DFT results

At the DFT-HSE06 level, PbTi2SnW2O12 [Pc, no. 7] shows a calculated smallest direct gap of 2.68 eV.
According to r2SCAN+rVV10, ScOBr [Pnma, no. 62] has a mass density of 3.64 g/cc and an E_coh per atom of 5.85 eV atom⁻¹.
At the r2SCAN+rVV10 level, the (0001) surface plane of SnSeS [P-3m1, no. 164] shows a γ_surf of 0.14 J m⁻².
At the r2SCAN+rVV10 level, antiperovskite Mg3BiN shows a G-modulus of 63 GPa and a Young's modulus of 151 GPa.
According to r2SCAN+U, K4Cu2O3 [C2/c, no. 15] has a calculated smallest direct gap of 1.67 eV.
At the DFT-r2SCAN level, LaHfZr4GeNbO16 [P21] shows a net magnetization of 0.00 μB per atom.
At the r2SCAN+rVV10 level, SiS2F12 [R-3] shows a formation enthalpy of -2.34 eV atom⁻¹.
According to Boltzmann equation in r2SCAN, TaBO4 [I41/amd, no. 141] (temperature: 300, grain: 20) has a directionally averaged lattice thermal conductivity κ_L at 300 K from the r2SCAN phonon BTE of 46.09 W/(m K), a lattice thermal conductivity along the least conductive direction at 300 K (BTE, r2SCAN) of 43.12 W/(m K), a r2SCAN Boltzmann-transport lattice thermal conductivity anisotropy (highest/lowest direction) at 300 K of 1.21, an average phonon broadening relative to mode frequency at 300 K from the BTE with the r2SCAN functional of 0.65 %, a fractional contribution of intermode tunnelling to κ_ph at T = 300 K from the phonon Boltzmann equation in r2SCAN of 0.98 % and an isotropically averaged lattice contribution to the thermal conductivity for a crystallite size of 20 nm at 300 K (DFT, r2SCAN) of 9 W/(m K).
According to DFT-HSE06, chalcopyrite CuBSe2 has a formation enthalpy of -0.24 eV atom⁻¹.
According to DFT-r2SCAN, TiNbB2 [Amm2, no. 38] has a calculated energy band gap of 0.00 eV.
According to DFT-r2SCAN, CdInTe2 [R-3m] has an atomic volume of 29.0 A^3/atom.
According to DFT-r2SCAN, HgZnSe2 [I-42d] has a bulk modulus K of 57 GPa.